Calculated properties

DFT-r2SCAN run on CuCrHfS4 (Imma) finished: DOS-weighted average of E − E_VBM over occupied S 3p states = -3.63 eV
r2SCAN+rVV10 run on In2Te2S (I4_1md) finished: DOS-weighted average of E − E_VBM over occupied Te 5p states = -2.27 eV, number of 3p electrons per sulfur atom in filled states = 4.7, DOS-weighted average of E − E_VBM over occupied S 3p states = -2.18 eV
r2SCAN+rVV10 run on Si2C3H6Cl4 (P-1) finished: DOS-weighted average of E − E_VBM over occupied Cl 3p states = -2.29 eV
r2SCAN+rVV10 run on K2CdZr3S8 (R3m) finished: DOS-weighted average of E − E_VBM over occupied S 3p states = -2.11 eV
r2SCAN+rVV10 run on CsTlSn2Cl6 (C2/c) finished: DOS-weighted average of E − E_VBM over occupied Sn 5s states = -4.59 eV, number of 5p electrons per tin atom in filled states = 1.5, number of 3p electrons per chlorine atom in filled states = 5.5, DOS-weighted average of E − E_VBM over occupied Cl 3p states = -2.41 eV
r2SCAN+U+rVV10 run on Cu2NpCl6 (P21/c) finished: DOS-weighted average of E − E_VBM over occupied Cl 3p states = -3.08 eV
DFT-r2SCAN run on TlCuSb2S4 (Cmcm) finished: DOS-weighted average of E − E_VBM over occupied Sb 5s states = -8.58 eV, number of 5p electrons per antimony atom in filled states = 2.3, number of 3p electrons per sulfur atom in filled states = 4.7, DOS-weighted average of E − E_VBM over occupied S 3p states = -3.38 eV
r2SCAN+rVV10 run on Rb2InBr5 (I4mm) finished: DOS-weighted average of E − E_VBM over occupied Br 4p states = -1.30 eV
DFT-r2SCAN run on TlCuMnSe2 (I-4m2) finished: DOS-weighted average of E − E_VBM over occupied Mn 3d states = -2.72 eV, number of 4p electrons per selenium atom in filled states = 4.8, DOS-weighted average of E − E_VBM over occupied Se 4p states = -3.13 eV
r2SCAN+U run on MnNpBr6 (R-3) finished: DOS-weighted average of E − E_VBM over occupied Br 4p states = -1.60 eV
DFT-r2SCAN run on KGaS2 (C2/c) finished: DOS-weighted average of E − E_VBM over occupied S 3p states = -1.61 eV
r2SCAN+rVV10 run on ordered InI0.25Cl0.75 (Cmmm) finished: DOS-weighted average of E − E_VBM over occupied Cl 3p states = -3.67 eV